Simulation summary

When an unsupported 8-cation-layer HfO2 (110) slab cleaved from the cubic Fm-3m phase (3 H2O(ads) per side per cell, cell area 36 Å²) is calculated with r²SCAN on r²SCAN+rVV10 geometries (remark: not checked against measurements; the film left that phase as it relaxed, and what it became depends on the search; some molecules are loosely bound and turn easily; sensitive to the arrangement of H), the absolute electrostatic potential energy difference between the vacuum regions on either side of the slab is 1.43 eV. We ran PBEsol on r²SCAN+rVV10 geometries on a substrate-free ZrO2 film with a thickness of 6 cation layers, cut parallel to the (010) plane of the polar Pca21 crystal (polar axis [001], HF-covered surfaces (1 HF/27 Å² each)) (remark: not checked against measurements; sensitive to the arrangement of H) and found that its absolute electrostatic potential energy difference between the vacuum regions on either side of the slab is 0.00 eV.